First-principles data

Crystal & Symmetry & Method & net magnetic moment μ [μ_B/atom] \\
\hline
Ta$_2$W$_6$NbCo & Amm2 & r2SCAN+rVV10 & 0.20 \\